atomic I coadsorbed with 9.9 preadsorbed CO per nm² on Rh(111), 1.01 nm² cell by r²SCAN+rVV10//rev-vdW-DF2 (remark: the same calculation in rev-vdW-DF2 missed its lab check on clean surfaces; the slab's lower magnetic state isn't used) -> ΔE_ads (negative for stable adsorption) -2.66 eV, coverage-induced change in adsorption energy from the clean surface (positive if weaker) 0.96 eV
SiH3(NMe2) adsorbed on Ge(110), with one H on each top Ge atom, coverage 0.74 per nm², intact by r²SCAN+rVV10 (remark: not checked against measurements) -> binding energy to the surface (negative if bound) -0.35 eV
RuCp2 adsorbed on bare β-Si3N4(0001), coverage 0.67 per nm², intact by RPBE-D3//r²SCAN+rVV10 (remark: not checked against measurements; partly dissociated, with a bond stretched by over 18%; the surface is metastable, as it has a lower form) -> binding energy to the surface (negative if bound) -3.06 eV
Si2H6 adsorbed on Ru(10-15) precovered with 2.4 Me-amd per nm², 1.69 nm² cell, Me-amd: N,N'-dimethylacetamidinate by r²SCAN+rVV10//rev-vdW-DF2 (remark: the same calculation in rev-vdW-DF2 missed its lab check on clean surfaces; an adsorbate has partly split; an adsorbed state may be short-lived; it may split as it lands) -> ΔE_ads (negative for stable adsorption) -4.71 eV
SiMe3(NHSiMe3) adsorbed on hydroxylated monoclinic HfO2(-111), with 2.3 terminal OH, 2.3 bridging OH and 2.3 H2O per nm², coverage 0.76 per nm², intact by HSE06-D3//r²SCAN+rVV10 (remark: not checked against measurements) -> binding energy to the surface (negative if bound) -1.19 eV
AlH(CH₃)₂(ads) on Al₃Ti(110) (Al-term., 8.6 CH₃/nm² preadsorbed), 1.4 nm² cell by optB88-vdW//rev-vdW-DF2 (remark: the same calculation in rev-vdW-DF2 missed its lab check on clean surfaces; an adsorbed state may be short-lived; the layer has a lower arrangement that the search missed; the layer is metastable) -> ΔE_ads (negative for stable adsorption) -0.62 eV
MoO₂Cl₂ on F/H-terminated GaN(10-10) (one F atop every surface Ga, one H atop every surface N), coverage 1.01 per nm², intact by r²SCAN+rVV10 (remark: not checked against measurements; at best metastable, as a reacted form is lower in r2SCAN+rVV10) -> binding energy to the surface (negative if bound) -1.10 eV
CH3CH(CH3)NCCH2 adsorbed on Ni/Si-terminated NiSi(010) (axes b < a < c) by RPBE//rev-vdW-DF2 (remark: the same calculation in rev-vdW-DF2 missed its lab check) -> ΔE_ads (negative for stable adsorption) -1.47 eV, formation energy w.r.t. CH₄(g) + NH₃(g) + H₂(g) 5.31 eV
CoH(PF₃)₄(ads) on (Co,Si)-terminated CoSi(100) with P preadsorbed at 5.1 nm⁻², 1.56 nm² cell by RPBE//rev-vdW-DF2 (remark: the same calculation in rev-vdW-DF2 missed its lab check on clean surfaces) -> ΔE_ads (negative for stable adsorption) 0.27 eV, coverage-induced change in adsorption energy from the clean surface (positive if weaker) -0.31 eV
SiH2Cl2 adsorbed on zinc-blende ZnS(110), with one H2S for each top Zn, a third of them split into SH and H, coverage 0.82 per nm², intact by RPBE-D3//r²SCAN+rVV10 (remark: not checked against measurements) -> binding energy to the surface (negative if bound) -0.38 eV
CO adsorbed on Ru/Si-terminated CsCl-type RuSi(110) precovered with 12.3 O per nm², 0.97 nm² cell by optB88-vdW//rev-vdW-DF2 (remark: the same calculation in rev-vdW-DF2 missed its lab check on clean surfaces; the surface itself rearranges; the layer rearranges into a lower form than its reference; the search may have missed a lower arrangement of the layer; may include a further rebuilding of the surface) -> ΔE_ads (negative for stable adsorption) -0.93 eV, coverage-induced change in adsorption energy from the clean surface (positive if weaker) 0.78 eV
Ir(CH₂CHCH₂)₃ on CO-precovered Ir(111) (5.6 CO/nm²), 1.61 nm² cell by rev-vdW-DF2 (remark: this method missed its lab check on clean surfaces) -> ΔE_ads (negative for stable adsorption) -1.25 eV
CH₃CH₂OH on acac-precovered Mo(110) (2.3 acac/nm²), 1.75 nm² cell, acac: acetylacetonate by r²SCAN+rVV10//rev-vdW-DF2 (remark: the same calculation in rev-vdW-DF2 missed its lab check on clean surfaces; the layer has a lower arrangement that the search missed) -> ΔE_ads (negative for stable adsorption) -1.15 eV
SiH2I2 adsorbed on 4H-SiC(0001), with one H on each top Si atom, coverage 1.02 per nm², intact by HSE06-D3//r²SCAN+rVV10 (remark: not checked against measurements) -> binding energy to the surface (negative if bound) -0.55 eV
SiH3N(CH3)2 adsorbed on Si-terminated PtSi(011) (axes b < a < c) precovered with 3.8 PF3 per nm², 1.58 nm² cell by rev-vdW-DF2 (remark: this method missed its lab check on clean surfaces; the layer rearranges into a lower form than its reference) -> ΔE_ads (negative for stable adsorption) -1.37 eV, coverage-induced change in adsorption energy from the clean surface (positive if weaker) 0.02 eV
AlEt3 adsorbed on W(110), with half a layer of O in threefold hollows (2×1), coverage 0.88 per nm², intact by r²SCAN+rVV10 (remark: not checked against measurements; counts from the monomer, though the vapour can be largely dimers; at best metastable, as a reacted form is lower in r2SCAN+rVV10) -> binding energy to the surface (negative if bound) -1.58 eV
WF6 adsorbed on hydroxylated tetragonal SrTiO3(001), SrO-ended, with 3.3 OH that bridge two Sr and 3.3 lattice OH per nm², coverage 0.83 per nm², intact by r²SCAN+rVV10 (remark: not checked against measurements; the real surface's reconstruction is left out; the surface is metastable, as it has a lower form; a bond of the surface opens) -> binding energy to the surface (negative if bound) -3.55 eV
CO on Si(100)-(2×1) with each dimer atom capped by a single Br, coverage 0.85 per nm², intact by r²SCAN+rVV10 (remark: not checked against measurements) -> binding energy to the surface (negative if bound) -0.12 eV
SiH4 adsorbed on Si-terminated Mo3Si(110) precovered with 3.7 N(CH3)2 per nm², 1.35 nm² cell by optB88-vdW//rev-vdW-DF2 (remark: the same calculation in rev-vdW-DF2 missed its lab check on clean surfaces; the search may have missed a lower arrangement of the layer) -> ΔE_ads (negative for stable adsorption) -0.97 eV, coverage-induced change in adsorption energy from the clean surface (positive if weaker) 0.29 eV
CH₂CCHNH₂* on Al/Cu-terminated θ-CuAl₂(101) by optB88-vdW//rev-vdW-DF2 (remark: the same calculation in rev-vdW-DF2 missed its lab check) -> ΔE_ads (negative for stable adsorption) -2.18 eV, formation energy w.r.t. CH₄(g) + NH₃(g) + H₂(g) 3.15 eV
EtOH adsorbed on GaAs(110), with one OH on each top Ga and one H on each top As, coverage 0.74 per nm², intact by r²SCAN+rVV10 (remark: not checked against measurements; the surface is metastable, as it has a lower form) -> binding energy to the surface (negative if bound) -0.84 eV
adsorbed AlF₃ on Al-terminated NiAl(100) by rev-vdW-DF2 (remark: this method missed its lab check) -> ΔE_ads (negative for stable adsorption) -2.73 eV, E_form (ref. Al(s), HF(g), H₂(g)) -6.45 eV
HCl adsorbed on Si-terminated tetragonal WSi2(112) precovered with 14.5 O per nm², 1.24 nm² cell by RPBE//rev-vdW-DF2 (remark: the same calculation in rev-vdW-DF2 missed its lab check on clean surfaces; the surface itself rearranges; an adsorbed state may be short-lived; only a state on top of the layer, and a chemisorbed one may have been missed; the layer has a lower arrangement that the search missed; may include a further rebuilding of the surface) -> ΔE_ads (negative for stable adsorption) 0.04 eV
CH3OH adsorbed on Si/Ti-terminated C54-TiSi2(131) (axes a < b < c) by r²SCAN+rVV10//rev-vdW-DF2 (remark: the same calculation in rev-vdW-DF2 missed its lab check) -> ΔE_ads (negative for stable adsorption) -1.44 eV, formation energy w.r.t. CH₄(g) + H₂O(g) + H₂(g) -0.16 eV